BaSn₂F₁₀ (space group C2/c); hybrid DFT (HSE06); computed bandgap energy: 6.9 eV
CaCl₂·H₂O (space group Pnma); hybrid DFT (HSE06); computed bandgap energy: 6.8 eV